Simulation summary

compound	space group	case	functional	result
SnSe	-	sheet, +0.75% biaxial strain in its plane	HSE06@PBE	calculated min. direct gap 1.235 eV
Zn₂ScAl₃O₈	Cm	-	DFT (PBEsol)	mean distance d_avg of the 5 nearest atoms from the Sc site 1.986 Å